Computed values

| Compound | Case | Theory | Rise of the Cl (at 10.3 fs) [Å] | Rise of the Cl (at 22.3 fs) [Å] | Rise of the Cl (at 35.8 fs) [Å] | Rise of the Cl (at 55.3 fs) [Å] | Rise of the Cl (at 77.8 fs) [Å] |
|---|---|---|---|---|---|---|---|
| Cl-modified (100) Si (2×1 reconstruction, starting termination of 1 OH + 1 H per dimer, OH on one side of the row only, 2.5 Cl-for-OH substitutions per nm²) | recoil ejection of Cl from the surface, kick along the outward normal to the Cl atom, which has 1 Cl-Si bond to the surface and lies 0.16 Å below the highest atom, 1.18 nm² cell at 0 K, one trajectory after a recoil of 5.048 eV | r2SCAN molecular dynamics | 0.52 | 1.03 | 1.51 | 2.03 | 2.51 |